Computed values

Calculations on a substitutional K impurity at the Si site (KSi) in β-trisilicon tetranitride (P6_3/m, no. 176) (charge state -3, K relaxed off-center, resembling an interstitial–vacancy pair) with HSE06 hybrid DFT (remark: its small supercell probably lowers the symmetry) yield an interatomic distance between K and the closest of the nitrogen atoms neighboring it or its unrelaxed position of 2.41 Å, a K–N distance for the 2nd nearest N atom among the neighbors of K and of its initial site of 2.52 Å, a d(K–N) for the 3rd–4th closest N atoms among the neighbours of K and of its original site of 2.61 Å and a d(K–N) for the 5th closest N atom among the neighbours of K and of its initial site of 4.16 Å.